DFT results

Ni2AuSn4 in R-3m, at 16 GPa
functional: PET-OMat-S (machine-learned potential)
volume: 17.8 Å³ per atom

potassium silver oxide KAgO2 in Pmmm, under biaxial strain of -3% in the (001) plane
functional: r2SCAN meta-GGA
mean electron effective mass: 0.74 electron masses